Computed values

SbSe (C2/m), sheet, 1 layer; HSE06+D3(BJ) (remark: doubtful); computed E_g: 0.38 eV
Zn₃CdHg₂O₆ (Cm); DFT (r2SCAN); computed E_g: 0.69 eV
RbNaS (P4/nmm), substitutional potassium on the sodium site, 1 of 8 replaced; hybrid DFT (HSE06); computed largest energy gap near the Fermi level: 3.357 eV; computed energy gap between occupied and unoccupied states: 3.357 eV
rhombohedral elemental antimony, palladium at a substitutional site, 1 of 32 replaced; DFT-PBEsol; substitution energy E_sub: 0.05 eV
In₂Ga₂Se₃Te (Pm), freestanding sheet, 3-layer stack; PBEsol+D3(BJ) (remark: doubtful); electron affinity χ: 4.91 eV
TiTa2W4 (C2/m), (001) surface, 7.1 Å film; DFT (r2SCAN); D(E) averaged from about 0.2 eV below to about 0.2 eV above E_F: 0.913 states/eV per atom
Hf₅C₄N (C2/m), substitutional molybdenum on the hafnium site (site 1 of 3), 1 of 15 replaced; DFT (r2SCAN); D(E) averaged from about 0.4 eV below to about 0.4 eV above E_F: 0.184 states/eV per atom
CaP₄ (P2₁/c); r2SCAN+D3(BJ)-ATM; volume: 22.8 Å³ per atom
CsNaZnS₂, thin (001)-oriented layer, around 8 Å in thickness, indices relative to the ordered structure's axes, outermost S exchanged for Te; hybrid DFT (HSE06); computed direct band gap: 2.748 eV
ThPbI5Br (Cc); DFT (r2SCAN); volume: 45.0 Å³ per atom
double perovskite strontium aluminum tantalate (Fm-3m), substitutional tellurium on the tantalum site, 1 of 4 replaced; DFT (r2SCAN); total spin magnetic moment of the cell: 0.999 μB; largest atomic spin magnetic moment: 0.245 μB
Ca₈Bi₅S (I-4), substitutional indium on the bismuth site (site 1 of 2), 1 of 10 replaced; optB88-vdW; D(E) averaged from about 0.4 eV below to about 0.4 eV above E_F: 0.292 states/eV per atom
EuHg3 (P63/mmc), (0001) surface, 10.1 Å film; DFT-PBEsol (remark: not the ground state); spin polarization P close to the Fermi level: 37.35 %; largest atomic spin magnetic moment: 6.910 μB
Au₂Cu(001) surface (I4/mmm), 5.7 Å thick; TASK; computed E_g: 0.00 eV
orthorhombic YPdAl; DFT (r2SCAN); volume: 19.8 Å³ per atom
BaHfSe3 (Cmcm), (001) surface, 5.2 Å film; DFT-PBEsol; valence band maximum below the vacuum level: 4.76 eV
YRhZn₄ (F-43m), substitutional scandium on the yttrium site, 1 of 4 replaced; DD-RSH-CAM; computed energy gap between occupied and unoccupied states: 0.129 eV
Rb₅ClI₄ (Immm); rMS-RPBEl; harmonic mean of the directional hole effective masses: 1.651 mₑ
Hf₂ZrAl (P4/mmm), substitutional silicon on the aluminum site, 1 of 8 replaced; r2SCAN-L; D(E) averaged from about 0.4 eV below to about 0.4 eV above E_F: 0.857 states/eV per atom
Ti₆C₅, thin (110)-oriented layer, thickness t ≈ 9 Å; DFT (r2SCAN); vacuum work function: 2.64 eV
spinel Mg₂VO₄, substitutional gold on the vanadium site, 1 of 4 replaced; GAM; D(E) averaged from about 0.4 eV below to about 0.4 eV above E_F: 0.342 states/eV per atom; largest atomic spin magnetic moment: 0.525 μB
LaAgOSe(100) surface (P4/nmm), 8.2 Å thick; DFT (LDA) (remark: doubtful: it includes the strain energy of another functional's geometry); surface energy: 0.93 J/m2
BaAu₂SnS₄ (I222); SevenNet-l3i5 (machine-learned potential) (remark: without LO-TO splitting); maximum zone-center phonon frequency (no LO-TO splitting): 317 cm-1
Fe₂Co₂PtNi(10-10) surface (P-3m1), 7.0 Å thick; PBEsol+DMFT (remark: doubtful: the cells may differ in a second way, such as a distortion that only some of them made, so their differences needn't come from the stated change); highest long-lived on-site d-electron moment in the paramagnetic (PM) phase: 2.615 μB; largest instantaneous d-shell moment m_inst: 2.813 μB